First-principles data

Crystal	Space group	Case	Method	Remark	Calculated band-gap energy [eV]
SnSi7	R3m	-3% biaxial strain in the (0001) plane, other dimensions held	PBEsol	-	0.0
Sn₂TiSe₄S₂	C2/m, #12	-	r2SCAN-L	-	0.0
GaCu3	Pm-3m	-	mBEEF	-	0.0
AgHg₂InSeS₃	Cm, #8	-	TPSS	-	0.0
Ba₂Se₂S	P1̄, #2	-	DD-RSH-CAM	-	2.5
CaIn₂TiO₆	R3, #146	-	HSE06	-	4.3
GaAlNAs	P222₁, #17	+1% biaxial strain in the (010) plane	N12-SX	-	0.0
Mo₅Pt₃	Cmmm, #65	on the lattice of Nb5Pt3	HSE06	-	0.0
KSr₂O₆I	R3̄, #148	+1.5% biaxial strain in the (11-20) plane	HSE06	doubtful: the cells may differ in a second way, such as a distortion that only some of them made, so their differences needn't come from the stated change	4.6
YMnFeSi2	I-4m2	-	PBEsol+DMFT	-	0.0
SrO₂	Cmcm, #63	+1.5% uniaxial strain along [001]	HSEsol	-	4.3
La₂ScInO	P4/mmm, #123	-	HSE06	-	0.0